First-principles data

formula, symmetry, functional, C44 [GPa], Poisson's ratio from the Hill-averaged bulk and shear moduli, longitudinal wave speed cL in a polycrystal [km s⁻¹], isotropic aggregate VS [km s⁻¹], Debye temperature (elastic) [K]
tetragonal IrCo8, I4/mmm, PET-OMat-S (machine-learned potential), 139.3, 0.256, 5.213, 2.984, 439.3
hexagonal PtNi7, P-6m2, EAM (force field), 58.97, 0.327, 5.004, 2.536, 379.2